Task: estimate the PBE0-D3(BJ)//ωB97X-D3(BJ) result for the gas-phase protolysis SiH2ClOCH3 + CH3OH → SiH2(OCH3)2 + HCl (remark: the same calculation in ωB97M-V missed its lab check on activation energies; part of the path wasn't followed, so the barrier may be higher).
Answer: 298 K activation enthalpy for the singlet channel measured from the separated-reactant asymptote 40.5 kJ/mol

Task: estimate the DD-PBE0 on HSE06 geometries result for the N<sub>O</sub>-N<sub>O</sub> associate in bixbyite indium(III) oxide (charge +2, spin 1, about C2 symmetry, nucleus: In with 5 O at 2.13 to 2.17 Å and 1 N at 2.43 Å, 2.43 Å from the atom with the most spin, mean of 2 alike).
Answer: e²Qq/h of ¹¹⁵In 165 MHz and net unpaired spin inside the atomic Voronoi polyhedron 0.031 electrons